Calculated properties

Calculations on the (102) surface of tetragonal Ga2SiTe [I-42d] with DFT (r2SCAN) yield a surface energy γ of 0.72 J/m^2.